First-principles data

We ran HSE06 on Ge on Si's site near the interface of SiO2 on Si0.75Ge0.25(001) strained to Si (site in the amorphous SiO2 film, 1.6 Å off interface 2, CN = 4 (O)) (remark: one site in one model; shallow levels aren't counted) and found that its lowest-energy charge state over the entire Si0.75Ge0.25 bandgap is 0.00 e.